| crystal | symmetry | functional | volume per atom [Å3/atom] |
|---|---|---|---|
| AgCu8 | I4/mmm | PBEsol | 12 |